Task: estimate the DFT-r2SCAN result for Ru_{Pt} in hcp Pt (P63/mmc) (1 of 36 replaced) (remark: doubtful).
Answer: density of states within about 0.4 eV of the Fermi energy 1.500 states/eV per atom

Task: estimate the DFT-PBEsol result for N2 V1 W1(100) surface (Imm2) (slab thickness = 8.4 Å).
Answer: density of states within about 0.2 eV of the Fermi energy 0.422 states/eV per atom

Q: What does AM05 give for Mn3Au3Sn2 (Amm2)?
A: The density of states within about 0.4 eV of the Fermi energy is 0.705 states/eV per atom, the spin polarisation near the Fermi level is -47.21 % and the largest on-site spin moment is 3.693 Bohr magnetons.

Task: estimate the MACE-MPA-0 (machine-learned potential) result for Cu2 O5 Se1 (C2/m).
Answer: polycrystalline shear modulus in the Voigt-Reuss-Hill approximation 15.73 GPa, aggregate Young's modulus Y (VRH) 43.44 GPa and highest phonon frequency at q = 0 for the cell used in the calculation 801.1 cm^-1